Simulation summary

## cubic InAlLa6C2 [Fm-3m, cubic]
DFT (PBEsol) results
remark: doubtful: the cell and its end members may not have kept one structure
energy of mixing from La3AlC and La3InC in the Pm-3m structure: 0.436 meV/atom